Q: What does MS2 give for Mn2TiO6 (P-31m, no. 162) (remark: not the ground state)?
A: The maximum local spin moment is 2.634 μB.

Q: What does r²SCAN give for a P_S center (site 2 of 2) in Sr5S4Se (C2/m, no. 12) (site fraction 1/12) (remark: doubtful: two programs disagree under PBEsol)?
A: The maximum local spin moment is 0.656 μB.

Q: What does HSE give for AgDyTe2(001) (P-421m, no. 113) (4.7-Å-thick slab)?
A: The maximum local spin moment is 4.953 μB.

Q: What does HISS give for an atomically thin sheet of CrGe2F6 (P-1, no. 2) (1L nanosheet)?
A: The maximum local spin moment is 3.365 μB.